Simulation summary

(111) surface of TiN with a full oxygen overlayer where the next nitrogen layer would lie and hydrogen on every third oxygen atom, surface Ti atom (bonded to 3 O, and to 2 F and N of the adsorbate; 0.9 Å above the adsorbate-free surface's top heavy atom) beside reacted NF3 (split into F2N (on Ti) and F (on Ti)), adsorbed at an areal density of 1.08/nm²
functional: RPBE ΔSCF on r2SCAN+rVV10 geometries
remark: its lab check passed, but had no case like this; an idealized termination; its calibration, in a metal, may not carry over; other products may be lower
core-level Ti 2p3/2 binding energy (from the Fermi level, calibrated to one measured line): 456.06 eV

bare C54-TiSi2(001), surface Ti atom (bonded to 8 Si, and to F of the adsorbate; 0.1 Å above the adsorbate-free surface's top heavy atom) beside adsorbed atomic F, coverage 0.64 per nm²
functional: RPBE ΔSCF on r2SCAN+rVV10 geometries
remark: its lab check passed, but had no case like this; the thin slab distorts; the surface is metastable, as it has a lower form; its calibration, in a metal, may not carry over
core-level Ti 2p3/2 binding energy (from the Fermi level, calibrated to one measured line): 454.47 eV